DFT results

[r2SCAN meta-GGA] monoclinic HfO2 [P2_1/c], C-W pair (C_O–W_Hf), charge state +2, at the O site coordinated by 3 Hf at 2.04–2.14 Å: q_Bader(O) for one atom 1.6 Å from the defect center = -1.15 e, q_Bader(O) averaged over 2 atoms 2.2 Å from the defect center = -1.27 e, q_Bader(O) for one atom 2.3 Å from the defect center = -1.30 e, q_Bader(O) for one atom 2.8 Å from the defect center = -1.28 e, q_Bader(O) for one atom 2.9 Å from the defect center = -1.30 e, q_Bader(Hf) for one atom 3.1 Å from the defect center = 2.63 e
[r2SCAN on r2SCAN+rVV10 geometries] (100)-oriented Si0.5Ge0.5 with a bare surface (tilted dimers, p(2×2) superstructure), O atom (bonded to O, and to Si of the surface) of intact adsorbed O2, surface concentration Γ = 0.82 nm⁻² (remark: one random arrangement of the alloy; at best metastable, as a reacted form is lower; less sure, as electrons probably drifted into a level that the hole pulls down): Bader charge on O in the core-hole state, including the charge of the hole = -0.50 e, ΔN_Bader of the adsorbate (core-hole state minus ground state, overestimates charge transfer) = 0.47
[r2SCAN meta-GGA] bixbyite Y2O3, Ca-Ge pair (Ca_Y–Ge_Y), charge 0, on the Y site with 6 O at 2.25 to 2.33 Å, atom: O with 1 Ge at 1.80 Å, 2 Y at 2.48 Å and 1 Ca at 2.62 Å, 1.8 Å from the defect: ground-state Bader charge of O = -1.38 e, shift in the QTAIM atomic charge of O from its value in the defect-free crystal = 0.09 e
[r2SCAN on r2SCAN+rVV10 geometries] amorphous SiO2 terminated with 2.1 OSiMe3 and 2.1 OH per nm², O atom (in O2; bonded to O, and to C of the surface) of reacted O2 (turned into CH3O2 (with CH3 from the slab, on Si)), surface concentration Γ = 0.69 nm⁻² (remark: one small patch, and a learned potential made the glass; the surface is metastable, as it has a lower form; other products may be lower; less sure, as electrons probably drifted into a level that the hole pulls down): Bader charge on O in the core-hole state, including the charge of the hole = -0.35 e, ΔN_Bader of the adsorbate (core-hole state minus ground state, overestimates charge transfer) = 0.45
[r2SCAN on r2SCAN+rVV10 geometries] hydroxylated hexagonal La2O3(0001) with a surface OH concentration of 10.0 × 10¹⁴ cm⁻², surface O atom (bonded to 2 H and 2 La; donating an H bond to Cl, donating an H bond to O; 0.2 Å above the adsorbate-free surface's top heavy atom) beside intact adsorbed MoO2Cl2, surface concentration Γ = 0.83 nm⁻² (remark: one of several forms of this termination; the surface is metastable, as it has a lower form; partly dissociated, with a bond stretched by over 18%; a bond of the surface opens): ground-state Bader charge of O = -1.38 e
[r2SCAN on r2SCAN+rVV10 geometries] hydroxylated α-Al2O3(0001), with 15.3 bridging OH per nm², O atom (in C4H10AlO4; bonded to 2 O) of the adsorbed product of the step O-AlMe(OiPr)* + O3 → O-AlMe(OCMe2-OOOH)* (earlier: AlMe2(OiPr) monomer binds at O-H and loses Me as CH4), coverage 0.73 per nm² (remark: the product may have lower forms; less sure, as electrons probably drifted into a level that the hole pulls down): Bader charge on O in the core-hole state, including the charge of the hole = 0.02 e, ΔN_Bader of the adsorbate (core-hole state minus ground state, overestimates charge transfer) = 0.15
[r2SCAN on r2SCAN+rVV10 geometries] bare Cu2O (111) substrate, surface O atom (bonded to 3 Cu, and to Si of the adsorbate; 0.1 Å above the adsorbate-free surface's top heavy atom) beside reacted Si(nPr)Cl3 (split into C3H7Cl2Si (on Cu and O) and Cl (on Cu)), surface concentration Γ = 0.81 nm⁻² (remark: another termination may be more stable; the surface is metastable, as it has a lower form; includes a rearrangement of the slab; other products may be lower): ground-state Bader charge of O = -1.43 e, Bader charge on O in the core-hole state, including the charge of the hole = -0.90 e
[r2SCAN on r2SCAN+rVV10 geometries] GaN(0001) with 0.75 ML OH and 0.25 ML H2O together capping every top Ga atom, surface O atom (bonded to H and Ga, and to Al of the adsorbate; donating an H bond to O; level with the adsorbate-free surface's top heavy atom; one of 2 alike) beside the adsorbed product of the step O-H* + AlMe3 → O-AlMe2* + CH4, surface concentration Γ = 0.95 nm⁻² (remark: the slab has an unscreened polarization field; the surface is metastable, as it has a lower form; the product may have lower forms): ground-state Bader charge of O = -1.44 e, Bader charge on O in the core-hole state, including the charge of the hole = -0.88 e, max–min spread in initial-state O 1s chemical shifts among like atoms = 0.17 eV
[r2SCAN on r2SCAN+rVV10 geometries] O-precovered Ru(0001) (0.25 ML, hcp sites, 2×2), surface O atom (bonded to 3 Ru, and to Hf of the adsorbate; 0.3 Å above the adsorbate-free surface's top heavy atom) beside reacted Hf(MeCp)2Me(OMe) (split into C13H17HfO (on O) and CH3 (on Ru)), surface concentration Γ = 0.57 nm⁻² (remark: other products may be lower): ground-state Bader charge of O = -1.10 e, Bader charge on O in the core-hole state, including the charge of the hole = -0.76 e
[r2SCAN meta-GGA] rhombohedral LaAlO3, Mg-vacancy pair (Mg_Al–V_O), charge state -1 (remark: the vacancy's electrons may be shared out unevenly): q_Bader(O) averaged over 4 atoms 2.2 Å from the defect center = -1.53 e, q_Bader(La) for one atom 2.7 Å from the defect center = 1.98 e, q_Bader(Al) for one atom 2.8 Å from the defect center = 1.66 e, q_Bader(La) averaged over 2 atoms 2.8 Å from the defect center = 2.02 e, q_Bader(La) for one atom 2.9 Å from the defect center = 2.06 e, q_Bader(O) for one atom 2.9 Å from the defect center = -1.52 e
[r2SCAN meta-GGA] monoclinic ZrO2 [P21/c], Ga on Zr's site next to Ga on Zr's site, charge 0: q_Bader(O) averaged over 2 atoms 3.2 Å from the defect center = -1.32 e, q_Bader(Zr) for one atom 3.3 Å from the defect center = 2.64 e, q_Bader(O) for one atom 3.8 Å from the defect center = -1.34 e, q_Bader(O) for one atom 3.9 Å from the defect center = -1.35 e, q_Bader(Zr) for one atom 4.4 Å from the defect center = 2.67 e, q_Bader(O) for one atom 5.0 Å from the defect center = -1.34 e
[r2SCAN meta-GGA] metal-insulator-metal stack (monoclinic HfO2(010), Mo(110) electrodes, O excess of 5.6 atoms/nm²), O atom (bonded to 3 Hf at 2.06 to 2.17 Å and 1 Mg at 2.28 Å; bonded to the added Mg; 4.4 Å into the monoclinic HfO2(010) from the electrode's outer plane) at Mg on Hf's site (3.2 Å into the monoclinic HfO2(010) from the electrode's outer plane) in a stack (remark: one small model of the interface): ground-state Bader charge of O = -1.39 e, electron gain on the core-hole atom in bands within about 1 eV of the Fermi level = 0.00
[r2SCAN meta-GGA] hexagonal Ti3SiC2 [P6_3/mmc], O at an interstitial site, additional low-energy O_i geometry, neighbours Si ×3 and Ti ×2, nearest pristine-lattice Si site at 1.77 Å: partial charge on oxygen from Bader analysis = -1.70 e, oxygen atomic volume V from Bader partitioning = 10.7 Å^3
[r2SCAN on r2SCAN+rVV10 geometries] hydroxylated wurtzite ZnO(10-10) (OH_t 3.0 nm⁻², OH_br 3.0 nm⁻², H2O 3.0 nm⁻²), O atom (in ClMoO2; bonded to Mo; one of 2 alike) of reacted MoO2Cl2 (split into ClHMoO3 (with OH from the slab, with no bond to the surface) and Cl (on Zn)), surface concentration Γ = 0.75 nm⁻² (remark: other products may be lower): ground-state Bader charge of O = -0.78 e, max–min spread in initial-state O 1s chemical shifts among like atoms = 0.13 eV
[r2SCAN on r2SCAN+rVV10 geometries] β-Si3N4(0001) with 6.0 Si-H and 6.0 NH per nm², O atom (bonded to Si of the surface; accepting an H bond from N) of reacted O3 (split into OH (with H from the slab, on Si), O (on Si) and O (on N)), surface concentration Γ = 0.67 nm⁻² (remark: other products may be lower; less sure, as electrons probably drifted into a level that the hole pulls down): Bader charge on O in the core-hole state, including the charge of the hole = -0.80 e, ΔN_Bader of the adsorbate (core-hole state minus ground state, overestimates charge transfer) = 0.56
[r2SCAN meta-GGA] anatase TiO2, Al-Y pair (Al_Ti–Y_Ti), charge -2, atom: O with 1 Ti at 1.82 Å, 1 Al at 1.85 Å and 1 Y at 2.10 Å, 1.9 Å from the defect: ground-state Bader charge of O = -1.31 e, shift in the QTAIM atomic charge of O from its value in the defect-free crystal = -0.15 e
[r2SCAN meta-GGA] ordered Hf0.5Zr0.5O2 [Pc], Sr-Y pair (Sr_Hf–Y_Zr), polar orthorhombic phase, Hf and Zr in alternate (001) planes, charge -1, atom: O with 1 O at 1.49 Å, 1 Hf at 2.08 Å, 1 Y at 2.24 Å and 1 Sr at 2.64 Å, 2.2 Å from the defect: ground-state Bader charge of O = -0.75 e, shift in the QTAIM atomic charge of O from its value in the defect-free crystal = 0.57 e
[r2SCAN on r2SCAN+rVV10 geometries] bare Cu(100), O atom (bonded to H, and to 4 Cu of the surface) of intact adsorbed OH, coverage 0.99 per nm²: ground-state Bader charge of O = -1.27 e, Bader charge on O in the core-hole state, including the charge of the hole = -0.90 e, ΔN_Bader of the adsorbate (core-hole state minus ground state, overestimates charge transfer) = 0.46
[r2SCAN on r2SCAN+rVV10 geometries] bare β-Ga2O3(010), surface O atom (bonded to 2 Ga, and to Al of the adsorbate; 0.4 Å above the adsorbate-free surface's top heavy atom) beside reacted AlEt3 (split into C4H10Al (on Ga and O) and C2H5 (on Ga)), coverage 0.73 per nm² (remark: the surface is metastable, as it has a lower form; other products may be lower): ground-state Bader charge of O = -1.41 e, Bader charge on O in the core-hole state, including the charge of the hole = -0.85 e
[r2SCAN on r2SCAN+rVV10 geometries] AlN(0001) with 0.75 ML OH and 0.25 ML H2O together capping every top Al atom, surface O atom (bonded to H and Al; accepting an H bond from O, donating an H bond to O; level with the adsorbate-free surface's top heavy atom) beside intact adsorbed H2O, surface concentration Γ = 1.00 nm⁻² (remark: the slab has an unscreened polarization field; the surface is metastable, as it has a lower form): ground-state Bader charge of O = -1.46 e, Bader charge on O in the core-hole state, including the charge of the hole = -0.86 e
[r2SCAN on r2SCAN+rVV10 geometries] am-InGaZnO4 with a surface OH concentration of 6.9 per nm², surface O atom (bonded to Ga, and to Si of the adsorbate; 0.4 Å above the adsorbate-free surface's top heavy atom) beside the adsorbed product of the step O-SiHCl2* + H2O → O-SiHCl(OH)* + HCl (earlier: SiHCl3 binds at O-H and loses Cl as HCl), surface concentration Γ = 0.86 nm⁻² (remark: one small patch, and a learned potential made the glass; the surface is metastable, as it has a lower form; the product may have lower forms): ground-state Bader charge of O = -1.47 e, Bader charge on O in the core-hole state, including the charge of the hole = -0.83 e